Calculated properties

crystal & case & method & remark & Arrhenius E_a of the reaction from the adsorbed state at 400 °C [eV] & lg(A/s⁻¹) for the forward reaction of the adsorbed reactant, T = 400 °C & log10 of the forward rate constant from the adsorbed state (s⁻¹) at 400 °C & decadic logarithm of the reverse reaction rate constant, k in s⁻¹, at 400 °C & log10 of the reaction probability per impingement at T = 400 °C \\
\hline
a-SiO2 (4.1 OH/nm²) & reaction O-H* + MoO2Cl2 → O-MoO2Cl* + HCl at a full inhibitor layer of aniline (bound by aniline + OH* → C6H6N* + H2O; 3.4 per nm²), lateral cell area 1.45 nm², under 10 Pa of gas & transition-state theory on r2SCAN+rVV10 & not checked against measurements; one patch of a glass that a learned potential made; the slab has a lower form; with estimated vibrations & 1.65 & 12.4 & 0.0 & 4.1 & -13.1 \\